First-principles data

formula	space group	functional	remark	density of states N(E) averaged over approximately EF ± 0.4 eV [states/eV per atom]
Ti8MoWCo6	I4/mmm	r2SCAN meta-GGA	doubtful: a missing or small moment may come from starting with too little spin, or none	0.954